Computed values

When AlCdSbTe (No. 160) is calculated with r2SCAN (remark: without LO-TO splitting), the ω_max(Γ) is 300 cm⁻¹.

We ran r2SCAN on ordered In0.5Al0.5N (No. 33) and found that its lattice thermal conductivity along the most conductive direction at 300 K (BTE, r2SCAN) is 53.87 W/m-K and its r2SCAN gain in phonon thermal conductivity at 300 K with all elements monoisotopic is 0.48 %.